## ordered Ga0.75Al0.25As0.25Sb0.5P0.25 [Pm, no. 6]
rSCAN results
remark: doubtful: it includes the strain energy of another functional's geometry
formation energy referenced to the Pmm2 phases of Ga3AlAsSb3 and Ga3AlAsP3: 17.77 meV/atom